At the r2SCAN meta-GGA level, ordered Sn-for-Si substitution (1 per 8 Si sites) in Si (elemental silicon) [No. 227] (neutral Si7Sn cell of symmetry P-43m, in tension along [111], other stresses relaxed) shows a separation of the neighboring silicon atoms pulled apart most under tensile loading to 12.5% strain of 2.641 Å, a separation of the neighboring silicon atoms pulled apart most under tensile loading to 15% strain of 2.716 Å, a separation of the neighboring silicon atoms pulled apart most under tensile loading to 17.5% strain of 2.801 Å, a separation of the neighboring silicon atoms pulled apart most under tensile loading to 20% strain of 2.895 Å and a separation of the neighboring silicon atoms pulled apart most under tensile loading to 22.5% strain of 2.995 Å. At the r2SCAN meta-GGA level, CoSi₂ (cobalt disilicide) [No. 225] (fluorite-type structure, in compression along [110], other stresses relaxed) (remark: past the first instability in r2SCAN) shows a length of the most stretched Si–Si bond at 6% compressive strain of 2.908 Å, a length of the most stretched Si–Si bond at 8% compressive strain of 3.001 Å, a length of the most stretched Si–Si bond at 10% compressive strain of 3.092 Å, a length of the most stretched Si–Si bond at 12% compressive strain of 3.170 Å, a length of the most stretched Si–Si bond at 12.5% compressive strain of 3.192 Å and a length of the most stretched Si–Si bond at 13% compressive strain of 3.211 Å. At the r2SCAN meta-GGA level, MoSi₂ (moly disilicide) [No. 139] (C11b structure, in compression along [110], other stresses relaxed) (remark: past the first instability in r2SCAN) shows a length of the most stretched Si–Si bond at 16% compressive strain of 2.811 Å, a length of the most stretched Si–Si bond at 18% compressive strain of 2.890 Å, a length of the most stretched Si–Si bond at 19% compressive strain of 2.935 Å and a length of the most stretched Si–Si bond at 20% compressive strain of 3.001 Å.